Computed values

DFT-PBE gives Al$_2$CS [R$\bar{3}$m] a density of states N(E) averaged over approximately E$_F$ ± 0.4 eV of 0.053 states/eV per atom.
DFT-PBE gives Pd$_2$GeSi [Pmn2$_1$] a density of states N(E) averaged over approximately E$_F$ ± 0.4 eV of 0.272 states/eV per atom.
DFT-PBEsol predicts that P at the Ge position ($\mathrm{P_{Ge}}$) in Si$_4$GeC$_3$ [P$\bar{4}$3m] (1 out of 4) has a density of states N(E) averaged over approximately E$_F$ ± 0.4 eV of 0.051 states/eV per atom.
SCAN gives O at the P position ($\mathrm{O_{P}}$) in HfCu$_2$P$_2$ [P$\bar{3}$m1] (1 out of 12) a density of states N(E) averaged over approximately E$_F$ ± 0.4 eV of 0.165 states/eV per atom.
DFT-r2SCAN predicts that Ni$_5$PtMn$_2$ [P4/mmm] has a density of states N(E) averaged over approximately E$_F$ ± 0.4 eV of 0.637 states/eV per atom, a spin polarization near the Fermi level of -28.65 % and a highest spin magnetic moment among all atomic sites of 3.715 μB.
DFT-PBEsol gives MoWSi$_4$ [C2/m] a density of states N(E) averaged over approximately E$_F$ ± 0.4 eV of 0.123 states/eV per atom, a G$_H$ of 195.2 GPa and an E$_{VRH}$ of 454.8 GPa.
DFT-PBEsol gives Sn$_6$In$_6$Au$_6$Pd$_{11}$Cd [P31m] a density of states N(E) averaged over approximately E$_F$ ± 0.4 eV of 0.369 states/eV per atom.
DFT-PBEsol gives S substituting for B in Li3Zr2Ir3B [R3m] (1 in 4) a density of states N(E) averaged over approximately E$_F$ ± 0.4 eV of 0.496 states/eV per atom.